Calculations on V_O + H near the interface of amorphous Al2O3 on beta-Ga2O3(-201) (0.7 angstroms inside the Al2O3 (amorphous) from interface 2) with HSE06 hybrid DFT (remark: one site in one model; shallow levels aren't counted; the passivant doesn't stay bonded at the defect; its depth differs with its charge) yield a stable charge with the Fermi level at the VBM of β-Ga2O3 of 3 e and a stable charge with the Fermi level at the CBM of β-Ga2O3 of 1 e.